DFT results

According to LAK ΔSCF on r2SCAN geometries, an In atom (neighbours O at 2.13, 2.16, 2.18 and 2.19 Å; H at 1.78 Å; nearest metal Zn at 3.13 Å; 1.78 Å from the defect) at interstitial H (charge -1; as H on metal; nearest metals In at 1.8 Å, Zn at 2.5 Å, Ga at 2.9 Å, In at 3.1 Å and Ga at 3.1 Å) in amorphous InGaZnO4 (cooled at 3 K/ps) (remark: not checked against measurements; a learned potential made the glass; usually not the lowest form at this charge; includes a lasting rearrangement of the glass; without the cell's charged background, about 0.2 eV higher per unit of positive charge) has a core-level In 3d binding-energy shift (relative to its element's mean in the defect-free film) of -0.24 eV.